First-principles data

Ag1 Pt1 (P-3m1, no. 164), (10-10) facet, 9.6 Å slab | PBEsol (remark: doubtful: the cells may differ in a second way, such as a distortion that only some of them made, so their differences needn't come from the stated change) | work function 5.10 eV
Ga1 Mg4 Zn1, slab cut parallel to the (110) plane, thickness ≈ 12 Å, Al substituted for the outermost Ga | PBEsol | work function 3.87 eV
Al4 Pt1 Ru1 (R-3m, no. 166), (11-20) facet, 4.1 Å slab | PBEsol | work function 4.43 eV
ordered InAs₀.₂₅Sb₀.₇₅ (C2/m, no. 12), (0 1 0) facet, 4.2 Å slab | LDA | work function 4.81 eV
Al3 Cu1 Si2 Zr3 (P-62m, no. 189), (10-10) facet, 17.4 Å slab | r²SCAN | work function 3.58 eV
Ba2ScO4 (I4/mmm), (001) surface, 6.6 Å film | OFR2 | work function 3.93 eV
PdNi2Sn4 (C2/m), (110) surface, 7.8 Å film | r²SCAN | work function 4.62 eV
Co8 Ta1 (I4/mmm, no. 139), (1 1 0) facet, 10.6 Å slab | LDA | work function 4.60 eV
Ca1 Hf4 Zn5 (P4/mmm, no. 123), (1 1 0) facet, 9.4 Å slab | HSEsol | work function 3.98 eV
Cu2 Pt1 Rh1 (R3m, no. 160), (11-20) facet, 8.0 Å slab | r2SCAN+SOC | work function 4.69 eV
NiAs-type scandium monotelluride, (11-20) facet, 14.1 Å slab | HSE06 | work function 3.26 eV
LiLaGe2 (Pnma), (001) surface, 21.5 Å film | r2SCAN+SOC | work function 3.40 eV
Fe1 In1 Sc2 (P4/mmm, no. 123), (1 1 0) facet, 9.0 Å slab | r²SCAN (remark: doubtful) | work function 4.04 eV
Au2 Zn3 (Fdd2, no. 43), (0 1 0) facet, 13.2 Å slab | HSE06 | work function 4.48 eV
Mo4 Nb5 (P-3m1, no. 164), (10-10) facet, 7.8 Å slab | r²SCAN | work function 3.78 eV
Ba1 Co1 Si1 (P4/nmm, no. 129), (1 0 0) facet, 3.9 Å slab | r²SCAN | work function 3.48 eV
Ca1 Ge6 Mn4 (I-42m, no. 121), (0 0 1) facet, 4.4 Å slab | HSE06 (remark: doubtful) | work function 4.36 eV
Ir1 Ni1 Sb2 Sr1, slab cut parallel to the (100) plane, thickness: approx. 11 Å, indexing: ordered cell, substitution: Ru for outermost Ir | PBEsol | work function 3.89 eV
TiCu2 (P63/mmc), (10-10) surface, 4.2 Å film | r²SCAN | work function 3.74 eV
ordered Zr₀.₆Ti₀.₄N (I4/mmm, no. 139), (0 0 1) facet, 11.1 Å slab | HSE06 (remark: doubtful) | work function 1.92 eV
Au1 Pd6 Sb2 (C2/m, no. 12), (0 1 0) facet, 8.3 Å slab | rev-vdW-DF2 | work function 4.92 eV
Au2 Ba1 In1 Sn1 (I-4m2, no. 119), (1 0 0) facet, 6.9 Å slab | TM | work function 3.59 eV
Co2 Ni1 Ta1 (I-4m2, no. 119), (1 0 0) facet, 5.4 Å slab | r²SCAN (remark: doubtful) | work function 4.56 eV
Rh3 V1 (P6₃/mmc, no. 194), (0001) facet, 10.7 Å slab | LDA | work function 5.09 eV